DFT results

SnGe2S5O in #1 / DFT-PBEsol / energy of mixing ΔE_mix (reference states: SnGe2O6 and SnGe2S6, both in space group C2): 17.30 meV/atom